Relaxed structures from a DFT study of these cases, among others:
- HfCl4 adsorbed on a full inhibitor layer of pinacolborane (bound by HBpin + H* → BC6H12O2* + H2; 3.3 per nm²) on amorphous HfO2 with 6.7 OH per nm²
- the reaction O-[C6H12BO2]* + HfCl4 → O-HfCl3* + [C6H12BO2]Cl at a full inhibitor layer of pinacolborane (bound by HBpin + H* → BC6H12O2* + H2; 3.3 per nm²) on amorphous HfO2 with 6.7 OH per nm²
- the reaction O-H* + HfCl4 → O-HfCl3* + HCl at a full inhibitor layer of pinacolborane (bound by HBpin + H* → BC6H12O2* + H2; 3.3 per nm²) on amorphous HfO2 with 6.7 OH per nm²
- the reaction HfCl4 → HfCl3* + Cl* at a full inhibitor layer of pinacolborane (bound by HBpin + H* → BC6H12O2* + H2; 3.3 per nm²) on amorphous HfO2 with 6.7 OH per nm²
- HfCl4 adsorbed on a full inhibitor layer of pinacolborane (bound by HBpin + H* → BC6H12O2* + H2; 3.3 per nm²), less one molecule per cell, on amorphous HfO2 with 6.7 OH per nm²
- the reaction HfCl4 → HfCl3* + Cl* at a full inhibitor layer of pinacolborane (bound by HBpin + H* → BC6H12O2* + H2; 3.3 per nm²), less one molecule per cell, on amorphous HfO2 with 6.7 OH per nm²
- the reaction O-H* + HfCl4 → O-HfCl3* + HCl at a full inhibitor layer of pinacolborane (bound by HBpin + H* → BC6H12O2* + H2; 3.3 per nm²), less one molecule per cell, on amorphous HfO2 with 6.7 OH per nm²
- the reaction HfCl4 → HfCl4* (between the inhibitors) at a full inhibitor layer of pinacolborane (bound by HBpin + H* → BC6H12O2* + H2; 3.3 per nm²), less one molecule per cell, on amorphous HfO2 with 6.7 OH per nm²

They can include metastable forms and reference structures, such as a clean host or a free molecule. Learned potentials proposed many of the starting structures, and made any amorphous part.

A slab (B4C24Cl4H58Hf29O71), relaxed in r2SCAN+rVV10 with the first 49 atoms held:
190
Lattice="11.0452 0 0 -0.3012 10.8186 0 0 0 35" pbc="T T F"
H 3.936 6.808 6
O 4.147 7.473 6.655
H 0.503 1.544 7.021
H 2.618 3.776 7.005
O 1.034 0.885 7.479
O 1.971 3.436 7.627
H 6.892 8.544 7.691
O 1.544 9.102 7.869
O 9.528 8.735 8.066
Hf 3.057 7.979 8.209
H 4.377 10.627 8.22
O 2.018 6.307 8.3
O 4.565 9.685 8.311
O 6.901 8.257 8.61
Hf -0.088 9.996 8.559
O 10.165 4.413 8.75
Hf 2.333 1.742 8.914
O 4.261 1.958 8.916
Hf 1.026 4.792 8.981
H 6.879 6.044 8.958
O 9.872 0.572 9.287
O 6.962 5.309 9.578
O 7.571 2.533 9.751
Hf 8.725 8.243 9.782
O 1.72 0.124 9.932
Hf 5.617 9.168 10.042
O 1.548 3.061 10.13
Hf 8.717 4.309 10.109
O 3.958 7.954 10.117
Hf 5.618 2.347 10.356
O 9.403 6.454 10.389
O 10.53 9.066 10.431
O 5.564 0.263 10.567
Hf 8.797 1.012 10.78
O 7.66 9.826 10.836
O 0.983 5.385 10.872
O 5.046 4.194 10.951
O 6.887 7.56 10.973
O 9.74 2.813 11.216
Hf 6.206 5.764 11.69
O 1.466 8.172 11.661
Hf 0.733 10.249 11.7
Hf -0.152 6.857 11.828
Hf 0.517 3.438 11.92
O 7.726 4.499 11.956
O 4.279 2.079 12.061
O 6.846 1.814 12.203
Hf 3.387 7.977 12.179
O 5.192 9.052 12.168
O 9.944 0.17 12.277
O 0.972 1.469 12.338
O 4.166 6.111 12.331
O 10.292 5.031 12.583
O 2.791 10.186 12.566
Hf 5.16 0.308 12.654
Hf 4.026 4.012 12.776
O 9.394 8.098 12.794
Hf 7.366 8.68 12.763
O 2.092 3.829 13.155
O 6.739 6.864 13.482
O 6.689 10.448 13.509
Hf 7.465 3.12 13.609
O 5.768 4.249 13.633
O 0.452 9.902 13.717
O 0.404 6.869 13.875
Hf 10.789 1.061 13.995
O -0.062 3.149 14.215
O 3.062 8.113 14.219
O 8.861 1.738 14.298
O 4.422 0.135 14.563
Hf 10.257 5.146 14.561
Hf 10.164 8.585 14.725
Hf 2.249 10.087 14.738
O 8.284 4.723 14.784
O 7.908 8.726 14.88
O 6.522 1.853 15.031
H 5.746 4.914 14.962
O 3.215 5.114 14.982
O 1.595 1.191 15.068
Hf 7.919 0.135 15.157
Hf 1.858 3.314 15.164
Hf 1.998 6.775 15.322
O 3.888 2.832 15.357
Hf 7.477 6.635 15.403
O 9.627 10.497 15.377
O 9.509 6.828 15.581
O 0.801 5.089 15.759
O 1.02 8.605 15.807
O 5.851 5.347 15.885
Hf 4.947 1.317 16.129
O 6.651 0.053 16.8
Hf 4.185 4.619 16.835
O 3.182 10.685 16.886
H 8.957 4.605 16.974
O 3.177 6.524 16.996
O 2.307 3.589 17.29
O 7.173 7.238 17.292
H 8.414 2.423 17.436
O 0 3.045 17.532
H 6.531 10.203 17.498
O 5.101 2.781 17.606
H -0.01 9.59 17.579
H 3.266 7.188 17.696
H 10.153 5.564 17.875
B 1.18 3.576 18.036
C 9.402 4.78 17.954
H 0.434 7.454 17.982
B 2.609 10.151 17.987
O 2.673 8.793 18.266
C 8.887 2.423 18.422
C 9.981 3.467 18.44
B 7.136 7.793 18.49
H 10.683 0.057 18.578
H 9.259 1.424 18.632
H 5.329 2.8 18.551
H 8.595 5.12 18.607
C 10.765 9.857 18.6
O 7.283 9.181 18.694
O 4.557 5.183 18.751
O 2.151 0.003 18.935
H 9.969 9.193 18.934
H 1.446 6.381 18.984
C 0.883 7.313 18.965
H 8.108 2.68 19.146
O 1.043 4.051 19.319
C 1.758 8.486 19.35
H 5.281 10.734 19.406
H 4.836 9.021 19.521
C 0.953 9.816 19.491
O 6.962 7.136 19.699
H 0.083 7.221 19.701
H 0.39 1.611 19.831
C 10.768 3.636 19.78
B 4.686 4.685 19.97
C 5.404 9.82 19.995
H 7.694 0.72 20.149
C 6.876 9.459 20.062
O 5.238 3.418 20.245
H 10.099 5.645 20.235
H 3.308 7.347 20.281
C 10.948 2.319 20.497
H 9.288 8.145 20.499
H 8.751 10.454 20.479
C 2.578 8.104 20.571
C 7.684 10.604 20.629
C 10.209 4.681 20.718
H 9.988 1.913 20.825
C 7.135 8.093 20.769
C 0.615 10.104 20.944
H 0.128 0.021 21.044
H 3.096 8.956 21.006
H 4.988 10.007 20.984
H 9.229 4.368 21.082
O 4.269 5.295 21.146
H 2.637 3.214 21.176
H 1.945 7.649 21.335
C 8.56 7.947 21.286
H 0.535 2.453 21.376
H 0.259 9.18 21.41
H 5.147 7.67 21.534
H 1.495 10.463 21.481
H 4.146 1.462 21.601
H 7.442 3.029 21.564
H 10.874 4.792 21.577
H 8.703 6.923 21.633
C 5.324 3.275 21.685
H 7.496 10.7 21.702
H 5.888 1.21 21.758
H 6.939 4.712 21.789
C 6.163 7.804 21.895
C 5.055 1.837 22.071
C 2.839 3.67 22.145
C 6.736 3.68 22.084
H 8.755 8.623 22.121
C 4.234 4.281 22.171
H 2.111 4.47 22.291
H 6.459 6.886 22.401
H 6.188 8.615 22.629
H 2.705 2.924 22.931
H 4.954 1.748 23.156
H 6.902 3.573 23.158
C 4.504 4.909 23.524
H 5.46 5.425 23.555
H 3.717 5.633 23.748
Cl 0.288 7.275 23.716
Cl 10.545 0.105 23.995
Cl 2.93 10.003 23.992
H 4.494 4.146 24.305
Hf 0.792 9.357 24.57
Cl 0.739 9.179 26.859

A slab (B4C24Cl4H58Hf29O71), relaxed in r2SCAN+rVV10 with the first 49 atoms held:
190
Lattice="11.0452 0 0 -0.3012 10.8186 0 0 0 35" pbc="T T F"
H 3.936 6.808 6
O 4.147 7.473 6.655
H 0.503 1.544 7.021
H 2.618 3.776 7.005
O 1.034 0.885 7.479
O 1.971 3.436 7.627
H 6.892 8.544 7.691
O 1.544 9.102 7.869
O 9.528 8.735 8.066
Hf 3.057 7.979 8.209
H 4.377 10.627 8.22
O 2.018 6.307 8.3
O 4.565 9.685 8.311
O 6.901 8.257 8.61
Hf -0.088 9.996 8.559
O 10.165 4.413 8.75
Hf 2.333 1.742 8.914
O 4.261 1.958 8.916
Hf 1.026 4.792 8.981
H 6.879 6.044 8.958
O 9.872 0.572 9.287
O 6.962 5.309 9.578
O 7.571 2.533 9.751
Hf 8.725 8.243 9.782
O 1.72 0.124 9.932
Hf 5.617 9.168 10.042
O 1.548 3.061 10.13
Hf 8.717 4.309 10.109
O 3.958 7.954 10.117
Hf 5.618 2.347 10.356
O 9.403 6.454 10.389
O 10.53 9.066 10.431
O 5.564 0.263 10.567
Hf 8.797 1.012 10.78
O 7.66 9.826 10.836
O 0.983 5.385 10.872
O 5.046 4.194 10.951
O 6.887 7.56 10.973
O 9.74 2.813 11.216
Hf 6.206 5.764 11.69
O 1.466 8.172 11.661
Hf 0.733 10.249 11.7
Hf -0.152 6.857 11.828
Hf 0.517 3.438 11.92
O 7.726 4.499 11.956
O 4.279 2.079 12.061
O 6.846 1.814 12.203
Hf 3.387 7.977 12.179
O 5.192 9.052 12.168
O 9.943 0.17 12.278
O 0.972 1.469 12.338
O 4.166 6.111 12.33
O 10.292 5.031 12.583
O 2.792 10.186 12.566
Hf 5.158 0.307 12.653
Hf 4.026 4.012 12.776
O 9.394 8.098 12.795
Hf 7.365 8.68 12.763
O 2.092 3.829 13.156
O 6.739 6.864 13.482
O 6.688 10.448 13.509
Hf 7.464 3.12 13.608
O 5.768 4.248 13.634
O 0.453 9.902 13.717
O 0.405 6.869 13.876
Hf 10.789 1.061 13.995
O -0.062 3.149 14.216
O 3.062 8.113 14.22
O 8.861 1.738 14.299
O 4.422 0.135 14.564
Hf 10.257 5.147 14.561
Hf 10.163 8.585 14.725
Hf 2.248 10.087 14.741
O 8.283 4.724 14.782
O 7.908 8.726 14.881
O 6.522 1.853 15.032
H 5.746 4.914 14.962
O 3.214 5.113 14.983
O 1.596 1.191 15.067
Hf 7.919 0.135 15.157
Hf 1.858 3.314 15.164
Hf 1.997 6.775 15.322
O 3.888 2.832 15.358
Hf 7.477 6.635 15.402
O 9.627 10.497 15.378
O 9.509 6.828 15.582
O 0.801 5.089 15.76
O 1.02 8.605 15.808
O 5.85 5.347 15.885
Hf 4.948 1.317 16.129
O 6.65 0.051 16.8
Hf 4.185 4.619 16.834
O 3.18 10.682 16.885
H 8.959 4.592 16.964
O 3.177 6.522 16.997
O 2.307 3.59 17.292
O 7.175 7.236 17.293
H 8.419 2.411 17.433
O 0.001 3.038 17.533
H 6.528 10.2 17.496
O 5.1 2.781 17.607
H -0.014 9.604 17.586
H 3.265 7.188 17.696
C 9.399 4.771 17.946
H 10.148 5.557 17.868
B 1.179 3.575 18.036
H 0.419 7.464 17.975
B 2.608 10.149 17.988
O 2.666 8.79 18.261
C 8.888 2.415 18.421
C 9.981 3.461 18.437
B 7.142 7.791 18.491
H 10.688 0.068 18.593
H 9.261 1.417 18.635
H 5.32 2.796 18.553
H 8.588 5.109 18.594
C 10.765 9.866 18.61
O 7.281 9.18 18.694
O 4.56 5.181 18.752
O 2.156 0 18.941
H 9.967 9.204 18.942
H 1.431 6.381 18.964
C 0.871 7.315 18.955
H 8.106 2.674 19.14
O 1.038 4.054 19.317
C 1.753 8.481 19.345
H 5.267 10.717 19.405
H 4.835 9.001 19.526
C 0.956 9.815 19.497
O 6.974 7.133 19.702
H 0.074 7.22 19.695
H 0.402 1.616 19.84
C 10.764 3.637 19.778
B 4.682 4.685 19.972
C 5.398 9.806 19.997
H 7.673 0.721 20.145
C 6.873 9.456 20.061
O 5.21 3.409 20.25
H 10.072 5.64 20.222
H 3.295 7.324 20.267
C 10.949 2.322 20.501
H 9.295 8.159 20.497
H 8.74 10.469 20.475
C 2.574 8.088 20.56
C 7.672 10.61 20.626
C 10.201 4.682 20.713
H 9.99 1.91 20.823
C 7.143 8.092 20.77
H 3.103 8.934 20.993
H 4.983 9.991 20.986
C 0.628 10.098 20.952
H 0.15 0.026 21.063
H 9.228 4.36 21.089
O 4.28 5.306 21.147
H 2.607 3.263 21.187
H 1.941 7.641 21.329
C 8.57 7.958 21.285
H 0.528 2.464 21.383
H 0.264 9.177 21.417
H 5.158 7.664 21.541
H 1.514 10.444 21.487
H 4.087 1.478 21.615
H 7.412 2.993 21.558
H 10.872 4.809 21.564
H 8.721 6.936 21.635
C 5.299 3.27 21.689
H 7.484 10.706 21.699
H 5.824 1.194 21.768
H 6.934 4.682 21.788
C 6.176 7.797 21.898
C 5.004 1.838 22.082
C 6.718 3.653 22.083
H 8.762 8.637 22.118
C 2.822 3.716 22.155
C 4.229 4.298 22.176
H 2.11 4.531 22.303
H 6.475 6.876 22.396
H 6.203 8.604 22.636
H 2.675 2.974 22.943
H 4.905 1.754 23.167
H 6.888 3.542 23.155
C 4.515 4.927 23.525
H 5.484 5.419 23.554
H 3.746 5.672 23.74
Cl 0.255 7.292 23.778
Cl 3.122 9.8 23.932
Cl 10.848 0.197 24.114
H 4.484 4.17 24.312
Hf 0.974 9.316 24.618
Cl 1.016 9.124 26.907

A slab (B4C24Cl4H58Hf29O71), relaxed in r2SCAN+rVV10 with the first 49 atoms held:
190
Lattice="11.0452 0 0 -0.3012 10.8186 0 0 0 35" pbc="T T F"
H 3.936 6.808 6
O 4.147 7.473 6.655
H 0.503 1.544 7.021
H 2.618 3.776 7.005
O 1.034 0.885 7.479
O 1.971 3.436 7.627
H 6.892 8.544 7.691
O 1.544 9.102 7.869
O 9.528 8.735 8.066
Hf 3.057 7.979 8.209
H 4.377 10.627 8.22
O 2.018 6.307 8.3
O 4.565 9.685 8.311
O 6.901 8.257 8.61
Hf -0.088 9.996 8.559
O 10.165 4.413 8.75
Hf 2.333 1.742 8.914
O 4.261 1.958 8.916
Hf 1.026 4.792 8.981
H 6.879 6.044 8.958
O 9.872 0.572 9.287
O 6.962 5.309 9.578
O 7.571 2.533 9.751
Hf 8.725 8.243 9.782
O 1.72 0.124 9.932
Hf 5.617 9.168 10.042
O 1.548 3.061 10.13
Hf 8.717 4.309 10.109
O 3.958 7.954 10.117
Hf 5.618 2.347 10.356
O 9.403 6.454 10.389
O 10.53 9.066 10.431
O 5.564 0.263 10.567
Hf 8.797 1.012 10.78
O 7.66 9.826 10.836
O 0.983 5.385 10.872
O 5.046 4.194 10.951
O 6.887 7.56 10.973
O 9.74 2.813 11.216
Hf 6.206 5.764 11.69
O 1.466 8.172 11.661
Hf 0.733 10.249 11.7
Hf -0.152 6.857 11.828
Hf 0.517 3.438 11.92
O 7.726 4.499 11.956
O 4.279 2.079 12.061
O 6.846 1.814 12.203
Hf 3.387 7.977 12.179
O 5.192 9.052 12.168
O 9.943 0.17 12.277
O 0.972 1.469 12.338
O 4.167 6.11 12.329
O 10.291 5.03 12.582
O 2.791 10.185 12.567
Hf 5.16 0.308 12.654
Hf 4.026 4.012 12.775
O 9.393 8.098 12.794
Hf 7.366 8.679 12.764
O 2.093 3.827 13.156
O 6.739 6.863 13.481
O 6.69 10.447 13.51
Hf 7.464 3.119 13.611
O 5.766 4.244 13.637
O 0.452 9.902 13.716
O 0.405 6.867 13.874
Hf 10.788 1.061 13.995
O -0.062 3.148 14.214
O 3.062 8.111 14.22
O 8.861 1.738 14.303
O 4.422 0.135 14.563
Hf 10.256 5.146 14.56
Hf 10.164 8.584 14.725
Hf 2.248 10.087 14.738
O 8.283 4.723 14.781
O 7.907 8.724 14.88
O 6.522 1.85 15.033
H 5.745 4.913 14.963
O 3.214 5.11 14.982
O 1.595 1.189 15.067
Hf 7.919 0.134 15.159
Hf 1.857 3.314 15.165
Hf 1.997 6.773 15.323
O 3.887 2.829 15.365
Hf 7.477 6.635 15.403
O 9.627 10.495 15.377
O 9.509 6.827 15.58
O 0.8 5.088 15.759
O 1.016 8.603 15.805
O 5.849 5.346 15.887
Hf 4.948 1.315 16.131
O 6.651 0.045 16.802
Hf 4.185 4.614 16.836
O 3.18 10.683 16.884
H 8.95 4.59 16.965
O 3.177 6.516 16.997
O 2.303 3.588 17.294
O 7.175 7.24 17.292
H 8.411 2.408 17.422
O -0.004 3.036 17.528
H 6.536 10.199 17.502
O 5.101 2.777 17.61
H -0.017 9.627 17.597
H 3.264 7.185 17.693
C 9.391 4.766 17.946
H 10.141 5.552 17.87
B 1.174 3.571 18.036
H 0.397 7.479 17.96
B 2.61 10.146 17.985
O 2.657 8.784 18.243
C 8.881 2.407 18.41
C 9.973 3.455 18.433
B 7.142 7.792 18.492
H 10.703 0.087 18.621
H 9.255 1.408 18.62
H 5.329 2.796 18.555
H 8.581 5.104 18.598
C -0.274 9.882 18.625
O 7.29 9.18 18.702
O 4.56 5.173 18.754
H 1.402 6.378 18.936
C 0.852 7.318 18.936
H 9.968 9.224 18.956
O 1.872 10.813 18.951
H 8.1 2.661 19.132
O 1.03 4.045 19.318
C 1.75 8.471 19.33
H 5.286 10.731 19.416
H 4.844 9.016 19.518
C 0.967 9.812 19.503
O 6.966 7.131 19.7
H 0.058 7.227 19.679
H 0.393 1.608 19.841
C 10.755 3.628 19.775
B 4.679 4.676 19.974
C 5.408 9.814 20
C 6.88 9.453 20.069
H 7.697 0.715 20.166
H 10.082 5.637 20.219
H 3.294 7.292 20.216
O 5.231 3.41 20.256
C 10.937 2.314 20.5
C 2.582 8.056 20.531
H 9.292 8.14 20.503
H 8.755 10.45 20.494
C 7.687 10.598 20.643
C 10.192 4.676 20.708
H 9.977 1.901 20.817
C 7.14 8.084 20.773
H 3.124 8.892 20.967
H 4.987 9.994 20.989
C 0.656 10.083 20.964
H 0.204 0.035 21.092
H 9.212 4.364 21.073
O 4.251 5.287 21.146
H 2.627 3.194 21.171
H 1.957 7.599 21.3
C 8.565 7.936 21.289
H 0.513 2.457 21.385
H 0.264 9.168 21.417
H 5.151 7.656 21.534
H 1.556 10.39 21.5
H 4.134 1.453 21.609
H 7.427 3.032 21.597
H 10.856 4.793 21.567
H 8.708 6.909 21.627
C 5.306 3.272 21.697
H 7.496 10.689 21.716
H 5.876 1.208 21.784
H 6.915 4.714 21.806
C 6.167 7.79 21.896
C 5.038 1.833 22.087
C 2.817 3.663 22.137
C 6.713 3.684 22.107
H 8.762 8.605 22.13
C 4.21 4.277 22.173
H 2.084 4.463 22.263
H 6.464 6.87 22.399
H 6.189 8.597 22.634
H 2.674 2.926 22.931
H 4.927 1.748 23.171
H 6.87 3.585 23.183
C 4.467 4.915 23.524
H 5.414 5.448 23.552
H 3.667 5.627 23.74
Cl 0.342 7.183 23.686
Cl 3.235 9.658 23.891
Cl 10.979 0.068 24.202
H 4.468 4.156 24.311
Hf 1.101 9.156 24.608
Cl 1.2 8.855 26.883

A slab (B4C24H58Hf28O71), relaxed in r2SCAN+rVV10 with the first 49 atoms held:
185
Lattice="11.0452 0 0 -0.3012 10.8186 0 0 0 32.5" pbc="T T F"
H 3.936 6.808 6
O 4.147 7.473 6.655
H 0.503 1.544 7.021
H 2.618 3.776 7.005
O 1.034 0.885 7.479
O 1.971 3.436 7.627
H 6.892 8.544 7.691
O 1.544 9.102 7.869
O 9.528 8.735 8.066
Hf 3.057 7.979 8.209
H 4.377 10.627 8.22
O 2.018 6.307 8.3
O 4.565 9.685 8.312
O 6.901 8.257 8.61
Hf -0.088 9.996 8.559
O 10.165 4.413 8.75
Hf 2.333 1.742 8.914
O 4.261 1.958 8.916
Hf 1.026 4.792 8.981
H 6.879 6.044 8.958
O 9.872 0.572 9.287
O 6.962 5.309 9.578
O 7.571 2.533 9.751
Hf 8.725 8.243 9.782
O 1.72 0.124 9.932
Hf 5.617 9.168 10.042
O 1.548 3.061 10.13
Hf 8.717 4.309 10.109
O 3.958 7.954 10.117
Hf 5.618 2.347 10.356
O 9.403 6.454 10.389
O 10.53 9.066 10.431
O 5.564 0.263 10.567
Hf 8.797 1.012 10.78
O 7.66 9.826 10.836
O 0.983 5.385 10.872
O 5.046 4.194 10.951
O 6.887 7.56 10.973
O 9.74 2.813 11.216
Hf 6.206 5.764 11.69
O 1.466 8.172 11.661
Hf 0.733 10.249 11.7
Hf -0.152 6.857 11.828
Hf 0.517 3.438 11.92
O 7.726 4.499 11.956
O 4.279 2.079 12.061
O 6.846 1.814 12.203
Hf 3.387 7.977 12.179
O 5.192 9.052 12.168
O 9.942 0.17 12.278
O 0.972 1.469 12.338
O 4.166 6.11 12.33
O 10.292 5.03 12.582
O 2.791 10.186 12.567
Hf 5.158 0.307 12.655
Hf 4.026 4.012 12.776
O 9.394 8.098 12.794
Hf 7.366 8.68 12.762
O 2.092 3.83 13.156
O 6.738 6.865 13.479
O 6.687 10.447 13.51
Hf 7.464 3.119 13.609
O 5.768 4.248 13.634
O 0.452 9.902 13.717
O 0.406 6.868 13.875
Hf 10.789 1.061 13.995
O -0.062 3.148 14.214
O 3.061 8.113 14.22
O 8.861 1.737 14.299
O 4.421 0.132 14.566
Hf 10.258 5.146 14.56
Hf 10.164 8.585 14.726
Hf 2.247 10.086 14.742
O 8.284 4.724 14.778
O 7.908 8.725 14.88
O 6.521 1.851 15.031
H 5.747 4.915 14.957
O 3.216 5.115 14.982
O 1.596 1.189 15.068
Hf 7.919 0.135 15.157
Hf 1.859 3.313 15.164
Hf 1.997 6.775 15.323
O 3.888 2.831 15.353
Hf 7.478 6.635 15.398
O 9.627 10.497 15.379
O 9.511 6.827 15.578
O 0.802 5.088 15.758
O 1.018 8.605 15.809
O 5.851 5.349 15.881
Hf 4.945 1.317 16.129
O 6.652 0.051 16.801
Hf 4.188 4.622 16.832
H 8.963 4.582 16.939
O 3.185 10.685 16.896
O 3.171 6.523 17.001
O 2.312 3.591 17.29
O 7.181 7.232 17.289
H 8.424 2.405 17.415
O 0.008 3.035 17.523
H 6.532 10.199 17.495
O 5.102 2.784 17.602
H 0.006 9.645 17.619
H 3.257 7.19 17.699
H 10.143 5.555 17.847
C 9.398 4.765 17.921
B 1.181 3.58 18.029
H 0.411 7.5 17.99
B 2.622 10.155 18.006
O 2.669 8.793 18.276
C 8.892 2.41 18.404
C 9.981 3.459 18.42
H 5.332 2.8 18.546
B 7.154 7.785 18.487
H 10.722 0.108 18.636
H 9.267 1.412 18.618
H 8.581 5.101 18.564
C -0.255 9.903 18.646
O 4.578 5.188 18.746
O 7.298 9.174 18.692
O 2.193 0.011 18.973
H 1.412 6.398 18.968
C 0.862 7.338 18.968
H 9.986 9.246 18.973
H 8.107 2.667 19.121
O 1.032 4.067 19.306
C 1.759 8.491 19.366
H 5.284 10.708 19.398
H 4.852 8.992 19.518
C 0.981 9.834 19.533
O 6.989 7.126 19.696
H 0.065 7.245 19.708
H 0.413 1.632 19.848
C 10.758 3.647 19.762
B 4.707 4.686 19.962
C 5.414 9.797 19.99
H 7.694 0.712 20.142
C 6.889 9.448 20.058
O 5.251 3.414 20.232
H 10.058 5.65 20.185
H 3.284 7.299 20.275
C 10.945 2.339 20.496
H 9.308 8.156 20.497
H 8.757 10.457 20.483
C 2.58 8.076 20.575
C 7.688 10.6 20.626
C 10.184 4.697 20.685
H 9.985 1.92 20.807
C 7.157 8.083 20.766
H 3.128 8.91 21.008
H 4.997 9.983 20.978
C 0.666 10.112 20.992
H 0.222 0.072 21.11
H 2.646 3.219 21.147
H 9.21 4.375 21.055
O 4.294 5.292 21.141
H 1.941 7.642 21.346
C 8.583 7.946 21.282
H 0.512 2.494 21.384
H 10.849 4.832 21.541
H 5.171 7.648 21.526
H 0.268 9.205 21.452
H 1.562 10.405 21.539
H 4.134 1.458 21.554
H 7.443 2.998 21.561
H 8.732 6.921 21.621
H 5.871 1.19 21.731
C 5.325 3.259 21.671
H 7.493 10.698 21.697
H 6.949 4.681 21.799
C 6.186 7.784 21.889
C 5.039 1.819 22.041
C 6.738 3.648 22.083
C 2.843 3.676 22.116
H 8.774 8.618 22.121
C 4.243 4.272 22.158
H 2.121 4.484 22.251
H 6.485 6.864 22.389
H 6.207 8.59 22.628
H 2.692 2.934 22.903
H 4.925 1.72 23.124
H 6.895 3.53 23.157
C 4.512 4.888 23.516
H 5.47 5.401 23.551
H 3.728 5.612 23.745
H 4.501 4.118 24.292

A slab (B4C24H58Hf28O71), relaxed in r2SCAN+rVV10 with the first 49 atoms held:
185
Lattice="11.0452 0 0 -0.3012 10.8186 0 0 0 32.5" pbc="T T F"
H 3.936 6.808 6
O 4.147 7.473 6.655
H 0.503 1.544 7.021
H 2.618 3.776 7.005
O 1.034 0.885 7.479
O 1.971 3.436 7.627
H 6.892 8.544 7.691
O 1.544 9.102 7.869
O 9.528 8.735 8.066
Hf 3.057 7.979 8.209
H 4.377 10.627 8.22
O 2.018 6.307 8.3
O 4.565 9.685 8.312
O 6.901 8.257 8.61
Hf -0.088 9.996 8.559
O 10.165 4.413 8.75
Hf 2.333 1.742 8.914
O 4.261 1.958 8.916
Hf 1.026 4.792 8.981
H 6.879 6.044 8.958
O 9.872 0.572 9.287
O 6.962 5.309 9.578
O 7.571 2.533 9.751
Hf 8.725 8.243 9.782
O 1.72 0.124 9.932
Hf 5.617 9.168 10.042
O 1.548 3.061 10.13
Hf 8.717 4.309 10.109
O 3.958 7.954 10.117
Hf 5.618 2.347 10.356
O 9.403 6.454 10.389
O 10.53 9.066 10.431
O 5.564 0.263 10.567
Hf 8.797 1.012 10.78
O 7.66 9.826 10.836
O 0.983 5.385 10.872
O 5.046 4.194 10.951
O 6.887 7.56 10.973
O 9.74 2.813 11.216
Hf 6.206 5.764 11.69
O 1.466 8.172 11.661
Hf 0.733 10.249 11.7
Hf -0.152 6.857 11.828
Hf 0.517 3.438 11.92
O 7.726 4.499 11.956
O 4.279 2.079 12.061
O 6.846 1.814 12.203
Hf 3.387 7.977 12.179
O 5.192 9.052 12.168
O 9.937 0.167 12.281
O 0.965 1.467 12.336
O 4.169 6.108 12.334
Hf 5.156 0.306 12.644
O 10.296 5.032 12.585
O 2.79 10.186 12.558
Hf 4.025 4.01 12.79
O 9.397 8.095 12.795
Hf 7.371 8.69 12.757
O 2.089 3.817 13.161
O 6.735 6.876 13.481
O 6.688 10.453 13.514
Hf 7.478 3.118 13.608
O 5.776 4.234 13.64
O 0.451 9.902 13.719
O 0.4 6.873 13.879
Hf 10.785 1.058 13.998
O -0.07 3.151 14.215
O 3.068 8.117 14.215
O 8.858 1.724 14.3
O 4.423 0.147 14.546
Hf 10.258 5.154 14.563
Hf 10.169 8.584 14.73
Hf 2.251 10.09 14.738
O 8.283 4.736 14.754
O 7.922 8.739 14.864
H 5.798 4.891 14.95
O 3.23 5.111 14.959
O 1.598 1.193 15.057
O 6.55 1.844 15.081
Hf 7.912 0.121 15.171
Hf 1.851 3.31 15.17
O 3.888 2.828 15.328
Hf 2.009 6.775 15.317
Hf 7.467 6.665 15.396
O 9.629 10.496 15.394
O 9.498 6.832 15.6
O 0.814 5.094 15.757
O 1.033 8.596 15.807
O 5.89 5.337 15.874
Hf 4.935 1.32 16.116
H 8.998 4.436 16.821
Hf 4.213 4.638 16.804
O 3.161 10.66 16.838
O 6.282 10.776 16.796
O 3.218 6.523 16.967
H 8.51 2.237 17.151
O 6.993 7.444 17.197
O 2.367 3.6 17.301
H 6.169 9.984 17.345
O 0.1 2.941 17.397
O 5.132 2.799 17.572
H 3.345 7.223 17.631
H 0.176 9.135 17.715
C 9.397 4.57 17.827
H 10.112 5.392 17.837
B 2.644 10.083 17.949
B 1.222 3.492 18.006
C 8.982 2.156 18.136
H 9.428 1.17 18.241
O 2.817 8.739 18.236
C 10.012 3.258 18.265
H 5.521 2.881 18.461
H 8.553 4.841 18.464
H 0.801 7.003 18.462
B 7.109 7.741 18.486
O 4.695 5.225 18.71
C -0.115 9.423 18.726
H 10.397 10.37 18.66
H 8.192 2.281 18.881
O 1.862 10.707 18.903
H 10.268 8.655 19.121
O 6.271 8.64 19.168
O 1 3.865 19.305
O 8.121 7.268 19.32
H 8.506 9.99 19.3
H 2.126 6.268 19.391
C 1.406 7.085 19.366
C 2.103 8.428 19.466
C 1.13 9.631 19.571
H 0.39 1.367 19.653
C 10.715 3.383 19.655
H 7.436 0.177 19.759
B 4.72 4.577 19.867
H 4.93 1.039 20.009
H 3.451 1.999 20.022
H 9.981 5.358 20.148
C 7.799 10.199 20.099
O 5.622 3.533 20.152
H 0.747 6.96 20.229
C 10.888 2.035 20.315
H 3.935 7.706 20.251
C 6.958 8.974 20.409
C 4.27 1.636 20.645
H 9.92 1.592 20.559
C 10.068 4.372 20.598
C 3.147 8.394 20.558
C 7.79 7.688 20.662
H 3.581 9.383 20.688
H 5.98 6.508 20.801
H 9.067 4.025 20.868
O 3.855 4.785 20.924
H 9.707 8.622 21.01
C 0.831 9.99 21.017
H 8.349 10.551 20.974
H -0.074 10.584 21.11
H 0.409 2.143 21.24
H 7.473 5.638 21.181
C 5.065 2.78 21.259
C 6.951 6.589 21.291
H 5.439 10.188 21.331
H 3.853 0.978 21.409
H 6.807 1.559 21.521
H 10.667 4.446 21.509
C 9.04 7.913 21.484
H 2.738 8.049 21.509
H 1.658 10.549 21.454
H 2.236 2.905 21.641
H 9.573 6.971 21.628
H 0.693 9.08 21.602
C 6.022 9.298 21.555
H 5.345 8.485 21.794
C 4.144 3.843 21.975
C 6.206 2.255 22.107
H 6.855 3.061 22.448
H 6.789 6.783 22.352
H 6.628 9.515 22.439
C 2.825 3.282 22.473
H 8.772 8.3 22.47
H 5.82 4.949 22.801
H 5.826 1.718 22.98
H 2.256 4.079 22.957
C 4.843 4.586 23.105
H 2.984 2.483 23.201
H 4.23 5.445 23.386
H 4.965 3.946 23.98
